GGA-PBEsol run on amorphous SiO2 with 4.1 OH per nm², band of the C-C stretch of CH3 bonded to C (mixed with the wag of CH2 bonded to C and Si; one mode per cell) at the reacting site after the step O-H* + Si(nPr)Cl3 → O-Si(nPr)Cl2* + HCl, 1.5 nm² cell (remark: such values missed their lab check in r2SCAN+rVV10; one small patch, and a learned potential made the glass; the product may have lower forms) finished: ω_harm = 1033 cm-1
RPBE at r2SCAN's lattice run on elemental silicon (Si), complex formed by N at a substitutional site and Ge at a substitutional site, charge -1, C3v symmetry, local vibrational mode: the only one, 2-fold degenerate finished: harmonic vibrational frequency (64-site supercell, single k-point) = 667 cm-1
rev-vdW-DF2 run on β-Si3N4(0001) with 6.0 NH2 and 6.0 NH per nm², band of the antisymmetric Si-N stretch of NH bonded to two Si (one mode per cell) at the reacting site after the step N-H* + SiMe2(NMe2)2 → N-SiMe2(NMe2)* + HNMe2, 1.5 nm² cell (remark: such values missed their lab check in r2SCAN+rVV10; the product may have lower forms) finished: ω_harm = 954 cm-1
r²SCAN run on alpha-Al2O3 (space group R-3c), Ca on Al's site next to interstitial H, charge +1, C1 symmetry, local vibrational mode: the 2nd highest of 3, a bend or wag of H across its bond to O finished: harmonic vibrational wavenumber = 1382 cm-1, harmonic frequency with the defect's H replaced by D = 996 cm-1
RPBE at r2SCAN's lattice run on monoclinic hafnium dioxide (space group P21/c, No. 14), complex formed by a N interstitial and Sn substituting for Hf, charge +2, C1 symmetry, local vibrational mode: the 2nd highest of 2, an asymmetric O-N-O stretch (remark: its lab check passed, but had no case like this) finished: harmonic vibrational wavenumber = 894 cm-1